First-principles data

r²SCAN run on HfZrO4 (Pc), C migration by the interstitial mechanism, an ordered alloy, path: the lowest for long-range travel along one line, charge -2 (remark: a rival form or path lies close; not checked against measurements) finished: activation volume for migration (positive when the barrier increases with pressure) = -2.7 Å³, strain derivative of the migration barrier for biaxial strain in the (001) plane (tensile positive) = -19 meV/%, strain coefficient of the migration energy under uniaxial tension along [100] = -15 meV/%
r²SCAN run on α-aluminum(III) oxide (R-3c), migration of the Ga_Al–V_Al pair, path: the lowest for long-range travel, charge -3 (remark: a rival form or path lies close; not checked against measurements) finished: activation volume for migration (positive when the barrier increases with pressure) = 5.3 Å³, strain derivative of the migration barrier for biaxial strain in the (001) plane (tensile positive) = -25 meV/%, minimum strain derivative of the migration barrier over orientations, uniaxial stress along [100] (tensile strain positive) = -40 meV/%, highest change in migration barrier per unit tensile strain over all orientations, uniaxial stress along [100] = 42 meV/%
HSE run on 4H-carborundum, migration of the calcium interstitial, path: the lowest for long-range travel within one plane, charge +2 (remark: a rival form or path lies close; not checked against measurements) finished: activation volume for migration (positive when the barrier increases with pressure) = 4.9 Å³, strain derivative of the migration barrier for biaxial strain in the (001) plane (tensile positive) = 37 meV/%, minimum strain derivative of the migration barrier over orientations, uniaxial stress along [100] (tensile strain positive) = 12 meV/%, highest change in migration barrier per unit tensile strain over all orientations, uniaxial stress along [100] = 16 meV/%
GGA-PBEsol run on beta-gallium sesquioxide (C2/m), migration of the potassium interstitial, path: the lowest for long-range travel along one line, charge +1 (remark: a rival form or path lies close; not checked against measurements) finished: activation volume for migration (positive when the barrier increases with pressure) = 0.5 Å³, strain derivative of the migration barrier for biaxial strain in the (001) plane (tensile positive) = -230 meV/%, strain coefficient of the migration energy under uniaxial tension along [100] = -87 meV/%
r²SCAN run on C (Fd-3m), Cl migration by the interstitial mechanism, path: the lowest for long-range travel, charge +1 (remark: this method missed its lab check) finished: activation volume for migration (positive when the barrier increases with pressure) = 0.0 Å³, minimum ∂Em/∂ε_biax over orientations, (001) plane, tensile strain positive = -188 meV/%, dE_m/dε for in-plane biaxial strain, (001) plane (ε > 0 in tension, max. over orientations) = 344 meV/%, minimum strain derivative of the migration barrier over orientations, uniaxial stress along [110] (tensile strain positive) = -124 meV/%, highest change in migration barrier per unit tensile strain over all orientations, uniaxial stress along [110] = 277 meV/%
RPBE run on cubic elemental rhodium (Fm-3m), migration of the hydrogen interstitial, path: the lowest for long-range travel (remark: the same calculation in PBEsol missed its lab check) finished: activation volume for migration (positive when the barrier increases with pressure) = 1.4 Å³, minimum ∂Em/∂ε_biax over orientations, (111) plane, tensile strain positive = -72 meV/%, dE_m/dε for in-plane biaxial strain, (111) plane (ε > 0 in tension, max. over orientations) = -17 meV/%, strain coefficient of the migration energy under uniaxial tension along [100] = -8 meV/%
r²SCAN run on polar orthorhombic hafnium(IV) oxide (Pca2_1), migration of the phosphorus interstitial, path: the lowest for long-range travel along one line, charge -1 (remark: a rival form or path lies close; not checked against measurements) finished: activation volume for migration (positive when the barrier increases with pressure) = -2.2 Å³, strain derivative of the migration barrier for biaxial strain in the (001) plane (tensile positive) = 128 meV/%, strain coefficient of the migration energy under uniaxial tension along [100] = 45 meV/%
r²SCAN run on c-elemental silicon, migration of the lanthanum interstitial, path: the lowest for long-range travel, charge +3 (remark: a change of spin could lower the barrier; this method missed its lab check) finished: activation volume for migration (positive when the barrier increases with pressure) = 0.2 Å³, minimum ∂Em/∂ε_biax over orientations, (001) plane, tensile strain positive = -49 meV/%, dE_m/dε for in-plane biaxial strain, (001) plane (ε > 0 in tension, max. over orientations) = 23 meV/%, minimum strain derivative of the migration barrier over orientations, uniaxial stress along [110] (tensile strain positive) = -95 meV/%, highest change in migration barrier per unit tensile strain over all orientations, uniaxial stress along [110] = 51 meV/%
GGA-PBEsol run on cubic columbium (Im-3m), migration of the boron interstitial, path: the lowest for long-range travel (remark: an unconfirmed saddle; this method missed its lab check) finished: activation volume for migration (positive when the barrier increases with pressure) = 0.3 Å³
GGA-PBEsol run on C54 titanium disilicide (Fddd), migration of the Ag_Ti–V_Ti pair, path: the lowest for long-range travel along one line (remark: a rival form or path lies close; not checked against measurements) finished: activation volume for migration (positive when the barrier increases with pressure) = 7.9 Å³, strain derivative of the migration barrier for biaxial strain in the (001) plane (tensile positive) = -118 meV/%, strain coefficient of the migration energy under uniaxial tension along [100] = -71 meV/%
r²SCAN run on fcc aluminium, V_Al migration, path: a nearest-neighbour hop (remark: the same calculation in PBEsol missed its lab check) finished: activation volume for migration (positive when the barrier increases with pressure) = 3.7 Å³, minimum ∂Em/∂ε_biax over orientations, (111) plane, tensile strain positive = -27 meV/%, dE_m/dε for in-plane biaxial strain, (111) plane (ε > 0 in tension, max. over orientations) = -24 meV/%, minimum strain derivative of the migration barrier over orientations, uniaxial stress along [100] (tensile strain positive) = -53 meV/%, highest change in migration barrier per unit tensile strain over all orientations, uniaxial stress along [100] = 16 meV/%
r²SCAN run on hexagonal close-packed elemental ruthenium, migration of the Mo_Ru–V_Ru pair, path: the lowest for long-range travel (remark: a rival form or path lies close; the same calculation in PBEsol missed its lab check) finished: activation volume for migration (positive when the barrier increases with pressure) = 2.9 Å³, strain derivative of the migration barrier for biaxial strain in the (001) plane (tensile positive) = -79 meV/%, minimum strain derivative of the migration barrier over orientations, uniaxial stress along [100] (tensile strain positive) = -62 meV/%, highest change in migration barrier per unit tensile strain over all orientations, uniaxial stress along [100] = 25 meV/%
GGA-PBEsol run on cubic calcium difluoride (Fm-3m), migration of the Cu_Ca–V_Ca pair, path: the lowest for long-range travel, charge -2 (remark: a rival form or path lies close; not checked against measurements) finished: activation volume for migration (positive when the barrier increases with pressure) = 10.9 Å³
r²SCAN run on theta-tantalum(III) nitride, migration of the In_Ta–V_Ta pair, path: the lowest for long-range travel within one plane (remark: a rival form or path lies close; not checked against measurements) finished: activation volume for migration (positive when the barrier increases with pressure) = 1.7 Å³, strain derivative of the migration barrier for biaxial strain in the (001) plane (tensile positive) = -82 meV/%, minimum strain derivative of the migration barrier over orientations, uniaxial stress along [100] (tensile strain positive) = -84 meV/%, highest change in migration barrier per unit tensile strain over all orientations, uniaxial stress along [100] = 80 meV/%
r²SCAN run on ZB indium monophosphide, migration of the tin interstitial, path: the lowest for long-range travel, charge +2 (remark: a rival form or path lies close; this method missed its lab check) finished: activation volume for migration (positive when the barrier increases with pressure) = -0.8 Å³, minimum ∂Em/∂ε_biax over orientations, (001) plane, tensile strain positive = -48 meV/%, dE_m/dε for in-plane biaxial strain, (001) plane (ε > 0 in tension, max. over orientations) = 49 meV/%, minimum strain derivative of the migration barrier over orientations, uniaxial stress along [110] (tensile strain positive) = -82 meV/%, highest change in migration barrier per unit tensile strain over all orientations, uniaxial stress along [110] = 72 meV/%
r²SCAN run on bixbyite diindium trioxide (Ia-3), migration of the F_O–V_O pair, path: the lowest for long-range travel, charge +3 (remark: the pair may not be bound; a rival form or path lies close; not checked against measurements) finished: activation volume for migration (positive when the barrier increases with pressure) = 3.1 Å³, minimum ∂Em/∂ε_biax over orientations, (001) plane, tensile strain positive = -68 meV/%, dE_m/dε for in-plane biaxial strain, (001) plane (ε > 0 in tension, max. over orientations) = -3 meV/%, minimum strain derivative of the migration barrier over orientations, uniaxial stress along [110] (tensile strain positive) = -48 meV/%, highest change in migration barrier per unit tensile strain over all orientations, uniaxial stress along [110] = 30 meV/%